First-principles data

* monoclinic C2H6FeO6 [P21/c, No. 14]: r2SCAN+U+rVV10 effective mass of electrons 12.00 m0
* trigonal Na2RhO2F [P-3m1, No. 164]: r2SCAN effective mass of electrons 1.60 m0
* CdBeSe2 [Pmn21]: r2SCAN effective mass of electrons 0.20 m0
* cubic Gd2Mn2O7 [Fd-3m, No. 227]: r2SCAN+U effective mass of electrons 0.88 m0
* orthorhombic Ca2MnCl6 [Pnnm, No. 58]: r2SCAN+U+rVV10 effective mass of electrons 3.40 m0
* C14H4N2O8Zn2 [P42/mnm]: r2SCAN+rVV10 effective mass of electrons 42.00 m0
* monoclinic TlThF5 [P21/c, No. 14]: r2SCAN effective mass of electrons 2.20 m0
* trigonal BaGaAs [P3m1, No. 156]: r2SCAN+rVV10 effective mass of electrons 0.34 m0
* triclinic C10H8BrN3O2 [P-1, No. 2]: r2SCAN+rVV10 effective mass of electrons 8.90 m0
* Cd2CoF6 [P42/mnm]: r2SCAN+U effective mass of electrons 0.48 m0
* orthorhombic Ag2SiO3 [P212121, No. 19]: r2SCAN effective mass of electrons 0.51 m0
* tetragonal Na2PbF6 [P42/mnm, No. 136]: r2SCAN effective mass of electrons 1.00 m0
* monoclinic LuFe2O4 [Pm, No. 6]: r2SCAN+U effective mass of electrons 4.80 m0
* monoclinic K3Pu2TiS6 [C2/m, No. 12]: r2SCAN effective mass of electrons 1.20 m0
* Ni(IO3)2·4H2O [P21/c]: r2SCAN+rVV10 effective mass of electrons 3.50 m0
* orthorhombic Rb2PtTeSe [Imm2, No. 44]: r2SCAN+rVV10 effective mass of electrons 0.56 m0